DFT results

r2SCAN+rVV10 gives a full inhibitor layer of CF3C2H4SH (bound by CF3C2H4SH + OH* → C3H4SF3* + H2O) on non-crystalline HfO2 with 6.7 surface OH groups per square nanometer (1.19 nm² cell, 3.3 molecules per nm²) (remark: one patch of a glass that a learned potential made) a diameter of the widest opening once the most weakly held molecule is removed of 4.0 Å, a fraction of the surface covered by the molecules' van der Waals spheres of 0.89, a diameter of the widest opening of 1.5 Å and a mean height of the molecules' top atoms above the surface of 3.5 Å.
r2SCAN+rVV10 predicts that a full inhibitor layer of ethanol (bound by EtOH → C2H5O* + ½ H2) on pristine cubic TaN(100), distorted (1.54 nm² cell, 7.8 molecules per nm²) (remark: its electronic state is in doubt) has a diameter of the widest opening once the most weakly held molecule is removed of 0.8 Å, a fraction of the surface covered by the molecules' van der Waals spheres of 1, a diameter of the widest opening of 0.0 Å and a mean height of the molecules' top atoms above the surface of 4.4 Å.
r2SCAN+rVV10 predicts that a full inhibitor layer of pinacolborane (bound by HBpin → HBpin*) on bare TiN(100) (1.78 nm² cell, 2.2 molecules per nm²) (remark: its electronic state is in doubt) has a diameter of the widest opening once the most weakly held molecule is removed of 6.3 Å, a fraction of the surface covered by the molecules' van der Waals spheres of 0.86, a diameter of the widest opening of 1.6 Å and a mean height of the molecules' top atoms above the surface of 5.4 Å.
r2SCAN+rVV10 gives a full inhibitor layer of bis(dimethylamino)dimethylsilane (bound by SiMe2(NMe2)2 + H* → SiC4H12N* + C2H7N) on native oxide of molybdenum, modeled as amorphous MoO3 with 4.1 OH per nm² (1.46 nm² cell, 2.0 molecules per nm²) (remark: one patch of a glass that a learned potential made; the layer with a gap isn't in its best packing; this layer may not form) a diameter of the widest opening once the most weakly held molecule is removed of 5.5 Å.
r2SCAN+rVV10 predicts that a full inhibitor layer of chlorotrimethylsilane (bound by SiMe3Cl → SiC3H8Cl* + ½ H2) on clean Ru(0001) surface (1.57 nm² cell, 2.5 molecules per nm²) (remark: a molecule has in effect broken; other bonds change too) has a diameter of the widest opening once the most weakly held molecule is removed of 4.5 Å.
r2SCAN+rVV10 gives a full inhibitor layer of (dimethylamino)dimethyl(3,3,3-trifluoropropyl)silane (bound by SiMe2(C2H4CF3)(NMe2) → SiC7H15NF3* + ½ H2) on clean Mo(110) surface (1.54 nm² cell, 2.0 molecules per nm²) a diameter of the widest opening once the most weakly held molecule is removed of 4.6 Å, a fraction of the surface covered by the molecules' van der Waals spheres of 0.94, a diameter of the widest opening of 1.2 Å and a mean height of the molecules' top atoms above the surface of 6.6 Å.
r2SCAN+rVV10 predicts that a full inhibitor layer of butanethiol (bound by BuSH → C4H9S* + ½ H2) on bare NiAl(110) surface (0.92 nm² cell, 6.5 molecules per nm²) has a diameter of the widest opening once the most weakly held molecule is removed of 1.6 Å, a fraction of the surface covered by the molecules' van der Waals spheres of 1, a diameter of the widest opening of 0.0 Å and a mean height of the molecules' top atoms above the surface of 7.5 Å.